DFT results

| crystal | space group | system | method | remark | result |
|---|---|---|---|---|---|
| rhenium (Re) | P6₃/mmc | Ru_Re at the (0001) I2 stacking fault | DFT (r2SCAN) | this method missed its lab check | Δγ per 1% of sites (dilute random solution estimate) 9.5 mJ/m² |
| iridium (Ir) | Fm3̄m | indium on an iridium site at a coherent twin boundary (CTB) on (111) | DFT (r2SCAN) | this method missed its lab check | Δγ per 1% of sites (dilute random solution estimate) -6.5 mJ/m² |
| Rh | Fm-3m | Ru on Rh's site at the coherent twin boundary on (111) | DFT (r2SCAN) | this method missed its lab check | Δγ per 1% of sites (dilute random solution estimate) -3.1 mJ/m² |
| copper (Cu) | Fm3̄m | S_Cu at the ISF on the (111) plane | DFT (r2SCAN) | this method missed its lab check | Δγ per 1% of sites (dilute random solution estimate) -12.1 mJ/m² |
| metallic silver (Ag) | Fm3̄m | Li_Ag at the ISF on the (111) plane | r²SCAN (VASP) | this method missed its lab check; no larger than its uncertainty | Δγ per 1% of sites (dilute random solution estimate) -0.2 mJ/m² |
| aluminium (Al) | Fm3̄m | Ca_Al at the ISF on the (111) plane | r²SCAN (VASP) | this method missed its lab check | Δγ per 1% of sites (dilute random solution estimate) -17.6 mJ/m² |
| zirconium (Zr) | P6₃/mmc | Au_Zr at the (0001) I2 stacking fault | DFT (r2SCAN) | this method missed its lab check | Δγ per 1% of sites (dilute random solution estimate) -12.6 mJ/m² |
| gold (Au) | Fm3̄m | ruthenium on a gold site at a coherent twin boundary (CTB) on (111) | DFT (r2SCAN) | this method missed its lab check | Δγ per 1% of sites (dilute random solution estimate) 3.3 mJ/m² |
| elemental ruthenium (Ru) | Fm3̄m | magnesium on a ruthenium site at a coherent twin boundary (CTB) on (111) | DFT (r2SCAN) | this method missed its lab check; the reference site may not be converged | Δγ per 1% of sites (dilute random solution estimate) 2.7 mJ/m² |
| hafnium metal (Hf) | P6₃/mmc | Y_Hf at the (0001) I2 stacking fault | DFT (r2SCAN) | this method missed its lab check | Δγ per 1% of sites (dilute random solution estimate) 4.9 mJ/m² |
| gallium monophosphide (GaP) | F4̄3m | Bi_P at the ISF on the (111) plane, charge state 0 | r²SCAN (VASP) | not checked against measurements; no larger than its uncertainty | change in the fault energy per 1% of sites (of the P sites, estimated for a dilute random solution) -0.2 mJ/m² |
| platinum (Pt) | Fm3̄m | Ga_Pt at the ISF on the (111) plane | DFT (r2SCAN) | this method missed its lab check | Δγ per 1% of sites (dilute random solution estimate) -3.6 mJ/m² |